Within DD-PBE0 on HSE06 geometries, C on N's site next to Mg on Al's site in wurtzite AlN [P63mc] (charge +1, spin 1/2, about C1 symmetry, nucleus: Al with 4 N at 1.87 to 1.96 Å, 2.91 Å from the atom with the most spin) (remark: this charge is never the stable one; the isotropic part lacks core polarization) is found to have an isotropic ²⁷Al hyperfine coupling a of 38.9 MHz and an axial ²⁷Al hyperfine coupling b (A∥ = a + 2b) of 3.81 MHz. Within HISS, N_O with added H near the a-HfO$_{2}$/a-In$_{3}$GaZn$_{2}$O$_{8}$ interface (d$_{int}$ = 6.4 Å (in a-In$_{3}$GaZn$_{2}$O$_{8}$, from interface #1)) (remark: one site in one model; a metastable level in HSE06; the glass itself may hold the carrier; the passivant doesn't stay bonded at the defect; includes a wider rearrangement of the stack; its depth differs with its charge; the same calculation in HSE06 missed its lab check) is found to have a transition level above valence band of amorphous In3GaZn2O8 (+5/+4) of 0.71 eV and a transition level above valence band of amorphous In3GaZn2O8 (+3/+2) of 2.53 eV. Within GGA-PBEsol, the layered hexagonal polymorph of Al$_{0.75}$Sc$_{0.25}$N (kept unbuckled) containing 2.08% calcium in its cation sublattice and 2.08% oxygen in its anion sublattice (zero stress, one Al$_{35}$Sc$_{12}$CaN$_{47}$O special quasirandom structure (SQS)) (remark: not checked against measurements) is found to have an energy relative to the wurtzite phase of 82.8 meV per formula unit. An interstitial Mg atom ($\mathrm{Mg_{i}}$) in diamond cubic Si [Fd-3m, no. 227] (charge +1, Td symmetry, atom: the defect's Mg, with 10 Si as neighbours) was studied in RPBE at r2SCAN's lattice (remark: may depend on the cell's size and k-points), where its single-atom (Einstein) wavenumber (stiffest axis, with all other atoms held) equals 315 cm-1. The Sr–Y complex ($\mathrm{Sr_{Hf}}$–$\mathrm{Y_{Hf}}$) in ZrHfO$_{4}$ [Pc, no. 7] (polar orthorhombic phase, Hf and Zr in alternate (001) planes, charge 0, spin 1/2, about C1 symmetry, nucleus: Zr with 7 O at 2.06 to 2.23 Å, 2.13 Å from the atom with the most spin) was studied in r2SCAN on HSE06 geometries (remark: a lower, rearranged state exists; the isotropic part lacks core polarization; in a test radical the isotropic part was over 25% off the all-electron value), where its axial ⁹¹Zr hyperfine coupling b (A∥ = a + 2b) equals -0.40 MHz. In/Gd co-doped zinc-blende AlN (8.33% In and 8.33% Gd, as fractions of cation sites) (zero stress, one Al$_{40}$In$_{4}$Gd$_{4}$N$_{48}$ special quasirandom structure (SQS)) was studied in r2SCAN+rVV10, where its effective coordination number of N equals 3.7 and its mean bond length of N equals 1.922 Å. Within GGA-PBEsol, SiO$_{2}$ [P4$_{1}$2$_{1}$2, no. 92] (α-cristobalite, uniaxial tension along [110], other stresses relaxed) (remark: past the first instability in r2SCAN) is found to have a true tensile stress (at 7.5% tensile strain) of 4.20 GPa, a true tensile stress (at 10% tensile strain) of 5.73 GPa, a true tensile stress (at 12.5% tensile strain) of 7.48 GPa, a true tensile stress (at 15% tensile strain) of 9.96 GPa, a true tensile stress (at 15.6% tensile strain) of 10.8 GPa and a true tensile stress (at 16.2% tensile strain) of 11.5 GPa. Within binary-encounter-Bethe (BEB) theory on Hartree-Fock orbitals with an ωB97M-V threshold, gaseous InF(NH2)2 (name: diamidofluoroindium) (remark: this method missed its lab check) is found to have a peak total electron-impact ionization cross section of 9.54 Å². Within G0W0@ωB97X-D3(BJ)//ωB97X-D3(BJ), gaseous Mo(C4H6)(CO) (name: (butadiene)(carbonyl)molybdenum) (remark: not checked against measurements) is found to have a binding energy of occupied level 7 (counted from the highest, with levels of like energy grouped) of 13.8 eV, a binding energy of occupied level 8 (counted from the highest, with levels of like energy grouped) of 14.0 eV, a binding energy of occupied level 9 (counted from the highest, with levels of like energy grouped) of 14.0 eV, a binding energy of occupied level 10 (counted from the highest, with levels of like energy grouped) of 14.1 eV, a binding energy of occupied level 11 (counted from the highest, with levels of like energy grouped) of 14.8 eV and a binding energy of occupied level 12 (counted from the highest, with levels of like energy grouped) of 16.6 eV. Within LAK with a full core hole on r2SCAN geometries, an O atom (neighbours Zn at 1.87 Å (which has 4 O), In at 2.04 Å (5 O), In at 2.12 Å (5 O)) in amorphous indium gallium zinc oxide with an atomic ratio of In:Ga:Zn = 4:2:3 (quenched sample no. 6, free of defects, convolved with a 1 eV broadening function, energies calibrated on the observed peak of ZnO) (remark: such values missed their lab check; a learned potential made the glass) is found to have an onset of the O K-edge absorption (where the cross-section reaches 0.25 Mb) of 531.22 eV, a centroid of the O K-edge absorption (over 528 to 548 eV) of 538.68 eV, a peak energy of the O K-edge absorption (1st of 4 peaks) of 532.8 eV, a peak energy of the O K-edge absorption (2nd of 4 peaks) of 534.9 eV, a peak energy of the O K-edge absorption (3rd of 4 peaks) of 537.2 eV and a peak energy of the O K-edge absorption (4th of 4 peaks) of 545.2 eV. Within DD-PBE0, F on O's site in amorphous In-Zn oxide (In:Zn = 1:5) (at an O site originally bonded to Zn at 1.96 Å, Zn at 1.99 Å, Zn at 2.01 Å, Zn at 2.09 Å) (remark: a learned potential made the glass; not checked against measurements; one site in one model; one of its charges may have a lower form; includes a lasting rearrangement of the glass) is found to have a transition level below conduction band (+1/-1) of -1.04 eV. Ge on the In site ($\mathrm{Ge_{In}}$) in Al$_{3}$InP$_{4}$ [P-43m, no. 215] (ordered alloy) was studied in r2SCAN with HSE06 band edges (remark: a further charge may be stable; this method missed its lab check), where its highest stable charge equals 1 e and its lowest stable charge equals 0.00 e. The Be–Mg complex ($\mathrm{Be_{Ga}}$–$\mathrm{Mg_{Ga}}$) in beta-Ga$_{2}$O$_{3}$ [C2/m, no. 12] (charge -1, spin 1/2, on the Ga site with 4 O at a mean 1.84 Å and the Ga site with 6 O at a mean 2.00 Å, about C1 symmetry, nucleus: O with 3 Ga at 1.86 to 1.96 Å, 2.61 Å from the atom with the most spin) was studied in HSE, where its principal ¹⁷O hyperfine value (smallest in size) equals -4.43 MHz, its principal ¹⁷O hyperfine value (middle in size) equals -4.48 MHz, its principal ¹⁷O hyperfine value (largest in size) equals -50.2 MHz and its core-polarization part of the isotropic ¹⁷O hyperfine coupling equals 12.8 MHz. Within r2SCAN molecular dynamics, the N knock-on in BN [F-43m, no. 216] (29.7 eV PKA bonded to 4 B, 184-atom supercell, 0 K, recoil along [1 0.08 0.09], 55° from the direction to a bonded neighbor, impact parameter 0.5 Å relative to the N atom 3.6 Å ahead, single trajectory) is found to have a time of the highest potential energy of 25.8 fs, a distance of the struck atom from its site (at the highest potential energy) of 2.35 Å, a closest B-B approach in the cell of 2.22 Å, a closest B-N approach in the cell of 1.26 Å and a closest N-N approach in the cell of 1.15 Å. Within ωB97M-V/SMD//B3LYP-D4, the aqueous cleavage of the In-N bond of In(OH)F(H2O)-NHIn(OH)2(H2O) (a cluster model of InN) by HF with H3O⁺ (3 further explicit waters, etchant at 1 mol/L, its parts already together, a path on which the metal first binds the new group) (remark: this method missed its lab check; includes the metal's uptake of water; the metal may hold too few waters; forms with a further bridge, which can be much lower, were left out) is found to have an electronic energy of the second transition state relative to the separated reactants (In-O forms, In-N breaks and H transfer) of -133.7 kJ/mol. Within ωB97M-V//r2SCAN+rVV10, the etch reaction MgF2(s) + 2 N2H4(g) → MgF2(N2H4)2(g) of MgF$_{2}$ bulk phase [P42/mnm] (remark: only r2SCAN+rVV10 has a lab check's verdict) is found to have an overall reaction energy per atom removed of 1.61 eV. near-interface N_O in an a-SiO$_{2}$/a-InGaZnO$_{4}$ stack (at a depth of 0.8 Å in amorphous InGaZnO$_{4}$ from interface 1, with 1 Ga, 1 In and 1 Si nearest neighbors) was studied in TASK (remark: one site in one model; includes a wider rearrangement of the stack; not converged with the cell's size; the same calculation in HSE06 missed its lab check), where its effective correlation energy U (charge +2) equals -1.49 eV and its effective correlation energy U (charge +1) equals -0.03 eV. Within PBEsol ΔSCF on r2SCAN+rVV10 geometries, a Si atom (in SiH; bonded to H, and to 4 Cu of the surface) of the adsorbed product of the step SiH2* → SiH* + H* (earlier: SiH4 dissociates at its bond to H, then the fragment gives H to the face) on adsorbate-free Cu(111) (adsorption density 1.14 nm⁻²) (remark: not checked against measurements; the product may have lower forms) is found to have a core-level Si 2p3/2 binding-energy shift (relative to Si bonded to 4 H in gaseous SiH4, after adding the adsorbate-free surface's work function) of -3.07 eV. Al(EtCp)Cl2 adsorbed on Al-terminated NiAl(100) was studied in optB88-vdW//rev-vdW-DF2 (remark: the same calculation in rev-vdW-DF2 missed its lab check; an adsorbate's ring lies on the surface, and has nearly left its metal), where its adsorption energy (negative if bound) equals -3.40 eV and its formation energy (against Al(s), CH4(g), HCl(g) and H2(g)) equals 1.09 eV. Mo((CH3)3CN)2Cl2 adsorbed on Mo(110) precovered with 11.4 H per nm² (lateral cell area: 1.75 nm²) was studied in optB88-vdW//rev-vdW-DF2 (remark: the same calculation in rev-vdW-DF2 missed its lab check on clean surfaces; an adsorbed state may be short-lived; it may split as it lands), where its change in adsorption energy from the clean surface (positive if weaker) equals 1.29 eV. Within r²SCAN, a Zn atom (bonded to 3 O and 1 H; to 4 O without the defect; 1.98 Å from the defect) at an O vacancy holding two H (charge +2; as one H on metal and a hydroxyl; the missing O was bonded to 4 Zn; nearest metals Zn at 1.9 Å, Zn at 1.9 Å, Zn at 2.0 Å, Zn at 2.0 Å and Ga at 3.6 Å) in amorphous indium gallium zinc oxide with an atomic ratio of In:Ga:Zn = 5:1:6 (remark: such values missed their lab check; a learned potential made the glass) is found to have a quadrupole coupling C_Q of ⁶⁷Zn of 30.9 MHz and a field-gradient asymmetry η of 0.68. Within PBE0-D3(BJ)/SMD//B3LYP-D4, the aqueous oxidation of the Si-Si bond of SiH(OSiH3)2-SiH3 (a cluster model of silicon's native oxide) by peracetic acid with HF (3 additional explicit water molecules, 1 M preassociated etchant, stepwise oxidation) (remark: this method missed its lab check) is found to have a Gibbs energy barrier at 25 °C (largest rise from the reactants or any minimum reached first) of 85.1 kJ/mol and a log10 of the Eyring rate per bond in s⁻¹ (25 °C, 1 mol/L of preassociated etchant) of -2.1. The Al–vacancy complex ($\mathrm{Al_{Zn}}$–$\mathrm{V_{Ga}}$) in ZnGaInO$_{4}$ [P2/m, no. 10] (ordered-cation model, N↑ − N↓ equivalent to 1 μB at q = +1 and 0 μB at q = 0) was studied in HISS + one-dimensional multiphonon theory with HSE06 coupling (remark: one charge is never the lowest (negative U); from an extrapolated curve; other routes probably dominate; such values missed their lab check badly, and real capture can be far faster), where its direct multiphonon capture cross-section at 300 K (hole capture at charge 0) equals 5.6e-17 cm². Within HSE06 on r2SCAN geometries, an In atom (bonded to 6 O; 3.40 Å from the defect) at interstitial H (charge -1; as a hydroxyl; nearest metals Ga at 2.5 Å, Zn at 2.7 Å, Ga at 2.8 Å, Zn at 2.9 Å and In at 2.9 Å) in amorphous indium gallium zinc oxide with an atomic ratio of In:Ga:Zn = 1:3:6 (remark: such values missed their lab check, which had only other elements; a learned potential made the glass; metals trap two of the electrons, and in HSE06 such forms are almost never as stable as charge +1; includes a lasting rearrangement of the glass; the sign means little, as η is near 1) is found to have a quadrupole coupling C_Q of ¹¹⁵In of 92 MHz. a shorted capacitor of polar (Pca21) ZrO2 (001) between Ti-ended TiN(111) electrodes (8 cation planes thick, rock-salt TiN strained to fit the film, abrupt single-domain model, polarization counted from cubic fluorite, with 1 O removed for each outermost cation at its top interface) was studied in r2SCAN+rVV10 (remark: not checked against measurements), where its energy difference between the polarities (polarized up minus down) equals -0.16 J/m² and its voltage on the top electrode that makes both polarities equally stable (to first order) equals 0.19 V. Within RPBE on rescaled r2SCAN geometries, the Ti_Ru + H_i defect complex in Ru [P6$_{3}$/mmc, no. 194] (4.28 Å pair in a 96-site cell, 1 host atom common to both first shells, H–Ru coordination number 6) (remark: not checked against measurements) is found to have a binding energy (positive if they attract) of -0.007 eV. Within r²SCAN, interstitial P in MgZnO2 [Pmc21] (an ordered alloy) (remark: this charge state isn't settled) is found to have a Bader charge of the P atom (defect charge +5) of 3.88 e, a Bader charge of the P atom (defect charge +3) of 2.29 e, a Bader charge of the P atom (defect charge +1) of 1.15 e, a Bader charge of the P atom (defect charge 0) of 0.37 e and a Bader charge of the P atom (defect charge -1) of -0.27 e. the dissociation of adsorbed CH$_{3}$OH into CH$_{2}$OH* and H* on Ir(111) bearing 1.9 hexafluoroacetylacetonate per nm² (1.61 nm² cell, hfac: hexafluoroacetylacetonate) was studied in RPBE//rev-vdW-DF2 (remark: the clean surface's cell may differ in width), where its energy of the transition state less that on the clean surface, both relative to the gas equals 0.53 eV. a near-interfacial Ti_i defect in the SiO$_{2}$-on-Si(001) structure (model #2) (1.0 Å into the Si from interface 1, bonded to 3 O + 1 Si at charge +2, bonded to 3 O + 1 Si at charge -1) was studied in HSE (remark: one site in one model; this method missed its lab check), where its isotropic Ti-47 hyperfine coupling of the atom with the most spin (charge state -1) equals 18.2 MHz. Within HSE, the In–Ti complex ($\mathrm{In_{Hf}}$–$\mathrm{Ti_{Hf}}$) in monoclinic HfO$_{2}$ [P2$_{1}$/c, no. 14] (charge 0, spin 1/2, about C1 symmetry, nucleus: Hf with 7 O at 2.03 to 2.24 Å, 3.94 Å from the atom with the most spin) (remark: hardly checked against measurements for such a metal; a lower, rearranged state exists; the isotropic part lacks core polarization) is found to have an isotropic ¹⁷⁷Hf hyperfine coupling a of -1.95 MHz and an axial ¹⁷⁷Hf hyperfine coupling b (A∥ = a + 2b) of -0.04 MHz. The etch step (*N)2(*NH)SiCl + HF(g) → (*N)2SiClF···*NH2 (HF adding across the Si-N back bond (to *NH)) on β-phase Si$_{3}$N$_{4}$ (0001) surface functionalized with NH$_{2}$ at 6.0 groups/nm² and NH at 6.0 groups/nm² (1.50 nm² slab model) was studied in RPBE//r2SCAN+rVV10 (remark: r2SCAN+rVV10 missed its lab check on barriers; a higher saddle may lie on the way), where its activation barrier (from the adsorbed state) equals 1.87 eV. Si$_{3}$H$_{8}$* → SiH$_{3}$SiHSiH$_{3}$* + H* on Co/Si-terminated CoSi(100) with 3.2 Me-amd per nm² (1.56 nm² cell, Me-amd: N,N'-dimethylacetamidinate) was studied in harmonic transition-state theory on optB88-vdW//rev-vdW-DF2 (remark: the same calculation in rev-vdW-DF2 missed its lab check on clean surfaces' barriers; the layer has a lower arrangement that the search missed; the barrier may be far too high, as the path may not begin at the reactant's lowest pose), where its log10 of the reaction probability per collision from the gas (300 °C, if the layer doesn't block it) equals -13.6.